Computed values

When Sn2MnO6 in P42/mnm (metal: Li, role: cathode) is calculated with r2SCAN+U, the mean voltage with Li down to 1.5 V is 2.38 V, the capacity for Li down to 1.5 V is 230 mAh/g and the change of volume with Li down to 1.5 V is 30 %.